Computed values

- Ni2In-type MnFeGe, +3% [11̄00] uniaxial strain: r²SCAN magnetic moment per atom 1.8 μB/atom